Computed values

dangling bond on a silicon atom with two nitrogen and one oxygen nearest neighbors, in the vicinity of the Si4O5N2/Si(001) interface, 1.9 Å into the amorphous Si4O5N2 from interface 1, total charge 0, reaction: Si-H + HCl → Si-Cl + H2 by RPBE + transition-state theory with a kT/h prefactor (remark: one path at one site in one model; not checked against measurements) -> order of magnitude, log10(k/s⁻¹), of the forward rate with zero-point vibrational energy correction at 125 °C -9.3, order of magnitude, log10(k/s⁻¹), of the forward rate with zero-point vibrational energy correction at 400 °C 0.0, zero-point-corrected log10 of the reverse reaction rate in s⁻¹ at 125 °C -14.5, zero-point-corrected log10 of the reverse reaction rate in s⁻¹ at 400 °C -3.1
(101) surface of α-cristobalite SiO2 with 4.9 Q³ silanols/nm², band of the O-H stretch of OH bonded to Si (the lower in wavenumber of 2 such; one mode per cell) at the reacting site after the step O-Hf(C5H5)(NMe2)2* → O-HfH(C5H5)(NMe2)* + MeN=CH2 (earlier: HfCp(NMe2)3 binds at O-H and loses NMe2 as HNMe2), cell area 1.6 nm² by rev-vdW-DF2 (remark: such values missed their lab check in r2SCAN+rVV10; the product may have lower forms) -> band position (harmonic approximation) 3345 cm⁻¹
an extra O atom in amorphous MoN, mean over cells by DFT-r2SCAN (remark: not checked against measurements; a most stable site has a host atom moved to another place, and a lower one may have been missed; an unconverged hop may be higher; leaves out a cell with no converged saddle; a learned potential made the glass) -> zero-point correction to the activation energy of diffusion -0.02 eV
CH3C(CH3)NCCH2(ads) on NiSi2(111) with Si termination by rev-vdW-DF2 (remark: this method missed its lab check) -> formation energy referenced to gas-phase CH4, NH3 and H2 4.71 eV
transfer of CH3CH(CH2)CH3 from adsorbed Al(CH3CH(CH2)CH3)Br to the Al-terminated Al3Ta(110) surface leaving adsorbed AlBr by harmonic transition-state theory on RPBE//rev-vdW-DF2 -> log10(kf/s⁻¹) at 200 °C 1.0, log10(kf/s⁻¹) at 300 °C 3.0, log10(kf/s⁻¹) at 400 °C 4.4
amorphous InGaZnO4 of low density (4.75 g/cm³), In atom (neighbours O at 2.12, 2.17, 2.21, 2.28 and 2.39 Å; H at 1.95 Å; nearest metal Ga at 3.07 Å; 1.95 Å from the defect) at an O vacancy holding two H (charge +1; as two H on metals; the missing O was bonded to 1 In and 3 Zn; nearest metals Zn at 1.8 Å, In at 2.0 Å, Zn at 2.1 Å, Zn at 3.0 Å and Zn at 3.1 Å) by LAK on r2SCAN geometries (remark: a learned potential made the glass; the structure isn't a minimum in HSE06; the isotropic part lacks core polarization; this form is never the stable one in HSE06) -> isotropic ¹¹⁵In HFCC 180 MHz, principal hyperfine parameter Aii of ¹¹⁵In (smallest in magnitude) 167 MHz, principal ¹¹⁵In hyperfine coupling constant of intermediate magnitude 168 MHz, largest-magnitude principal value of the ¹¹⁵In hyperfine tensor 205 MHz
a-In–Ga–Zn–O with cation ratio In:Ga:Zn = 3:1:1, O atom (bonded to 3 In and 1 Zn at 2.04 to 2.28 Å), no defects, quench #4 by HSE06 on r2SCAN geometries (remark: such values missed their lab check; a learned potential made the glass) -> oxygen-17 quadrupolar coupling C_Q 2.68 MHz
clean NiO(100), etch step ClF3(g) → ClF2 (on 2 Ni) + F (on 1 Ni) (ClF3 breaking its Cl-F bond), 1.38 nm² surface cell by r2SCAN+rVV10 (remark: not checked against measurements; no Hubbard U) -> reaction energy referenced to the separated reactants -3.61 eV
gas-phase dissociative electron attachment e⁻ + Mn(MeCp)(CO)3 → Mn(CO)3 + MeCp⁻ by B2GP-PLYP-D3(BJ)//ωB97X-D3(BJ) (remark: not checked against measurements; the double hybrid and the other functionals disagree; spin-contaminated) -> thermochemical threshold at 0 K 4.78 eV
normal Si-Si linkage near the interface of Si-lattice-matched strained Si0.75Ge0.25(001) with SiO2, 1.6 Å into the Si0.75Ge0.25 from interface 1, at a site bonded to 1 O + 3 Si, Fermi level at the VBM of Si0.75Ge0.25 by DFT-HSE06 (remark: one site in one model; not checked against measurements) -> formation energy for charge +2 with the neutral as-built site as zero 1.42 eV, formation energy for charge +1 with the neutral as-built site as zero 1.12 eV, formation energy for charge 0 with the neutral as-built site as zero 0.00 eV
BH2 adsorbed on Mo(110) precovered with 23.2 B per nm², 1.12 nm² cell by r2SCAN+rVV10//rev-vdW-DF2 (remark: the same calculation in rev-vdW-DF2 missed its lab check on clean surfaces; an adsorbed state may be short-lived) -> energy of formation from BH3(g) and H2(g) -1.71 eV, E_ads − E_ads(clean surface), positive if weaker 0.95 eV
the first intermediate in the aqueous cleavage of the Si-O bond of Si(OH)3-OB(OH)3⁻ (a cluster model of borosilicate glass) by HF with H3O⁺, 3 further explicit waters, etchant at 1 mol/L, its parts already together, associative path; at this point: adduct by B3LYP-D4/C-PCM -> interatomic distance r(Si-O) for the bond to the departing group 1.630 Å, d(Si–F) of the new bond 1.802 Å, angle subtended at the central atom by the added group and the leaving group 92 degrees
[SnCl2(OH)]- in aqueous media, trigonal pyramid, spin singlet by ωB97M-V/SMD//B3LYP-D4 with 12 explicit outer waters -> summed IAO partial charge of the outer waters -0.31 e
MoP (space group P-6m2, no. 187), self-supporting film (orientation (0001), thickness 1.11 nm), conduction along [11-20] at 300 K, 7 layers of atoms, each face ending in phosphorus by DFT-r2SCAN (remark: not checked against measurements; very sensitive to the Fermi level) -> width-normalised ballistic conductance for a chemical potential shift of -0.2 eV 8.14 G₀/nm, width-normalised ballistic conductance for a chemical potential shift of -0.1 eV 4.47 G₀/nm, width-normalised ballistic conductance for a chemical potential shift of +0.1 eV 5.67 G₀/nm, width-normalised ballistic conductance for a chemical potential shift of +0.2 eV 8.16 G₀/nm
reaction Mo((CH3)3CN)2(N(CH3)2)2* → Mo((CH3)3CN)(N(CH3)2)2* + (CH3)3CN* on Si-terminated hexagonal MoSi2(10-11) by harmonic transition-state theory on RPBE//rev-vdW-DF2 (remark: the saddle has no imaginary mode on a rigid slab; the reactant is unbound in this method, so this means little) -> log10(kf/s⁻¹) at 200 °C 2.2, log10(kf/s⁻¹) at 300 °C 4.0, log10(kf/s⁻¹) at 400 °C 5.2
near-interface N dangling bond back-bonded to two Si and one Ga for Si3N4 on polar Al0.25Ga0.75N faces, 1.1 Å into the amorphous Si3N4 from interface 1, the metal face, (0001), of Al0.25Ga0.75N against Si3N4, total charge 0, reaction: N-H + H′2 → N-H′ + HH′ by RPBE (remark: one path at one site in one model; an end point may not be fully relaxed; the path dips below its start; not checked against measurements) -> IS energy vs. isolated neutral passivated site + H2(g) 2.31 eV